DFT results

M-phase (P21/c) HfO2 (-101) film with 8 layers of metal ions and vacuum on both sides, H2O adsorbed on both faces, 3 per 35 Å² on each
functional: r2SCAN+rVV10
remark: not checked against measurements
surface stress component parallel to the 5.18 Å lattice vector (positive = tensile): 1.86 N/m
in-plane surface stress normal to the 5.18 Å lattice vector (positive = tensile): -0.42 N/m
unsigned shear surface stress along the cell's 5.18 Å side: 0.29 N/m